Calculated properties

Ti2Ge3Si (space group No. 51), dilute limit of Bi doping
functional: r²SCAN
Bi solution enthalpy: 2.14 eV
solution energy of Bi at the solubility limit: 2.14 eV
Bi-induced volume change per dopant atom: 13.5 Å3

ThNiSi2 (space group No. 63)
functional: r²SCAN
bulk modulus B: 143 GPa

HfCuGeAs (space group P4/nmm)
functional: r²SCAN
calculated density: 9.89 g/cm³
energy relative to competing phases: 19 meV per atom
atomisation energy per atom: 4.81 eV atom⁻¹
total density of states (TDOS) at E_F: 0.13 per eV per atom

Ba2NbO(PO4)2F (space group No. 1)
functional: HSE
theoretical direct band gap: 4.92 eV
theoretical band gap in the presence of spin-orbit coupling: 4.86 eV

Au3SnP7 (space group No. 11), H at an interstitial site (H_i)
functional: r2SCAN, against HSE06's band edges
formation energy of H_i⁺ at the VBM: 1.29 eV

Y5Ge6 (space group No. 65)
functional: r²SCAN
average formation energy E_f for a vacancy set: 0.56 eV

ZrTiAs (space group Pnma), no spin
functional: r2SCAN+rVV10
V/N: 17.6 A^3/atom

SrPdSi (space group No. 198), (421) surface plane
functional: r²SCAN
E_surf: 1.13 J/m²

Co2Pd (space group No. 139)
functional: r²SCAN
shear elastic modulus: 89 GPa
Young's modulus E: 230 GPa

CaSn3O4 (space group No. 190)
functional: DD-r2SCANH with spin-orbit coupling
smallest vertical gap relative to the band gap E_g, both from DD-r2SCANH: 0.01 eV

Pm15AsSe8O48 (space group No. 1)
functional: r²SCAN
remark: 4f levels left out
theoretical bandgap: 3.17 eV

TeSeO4 (space group No. 46)
functional: r2SCANh
theoretical direct band gap: 4.31 eV
theoretical band gap in the presence of spin-orbit coupling: 4.03 eV
calculated density: 4.78 g/cm³
energy relative to competing phases: -12 meV per atom
observed: TeSeO4 (Cc): density 4.927 g/cm³ (X-ray diffraction)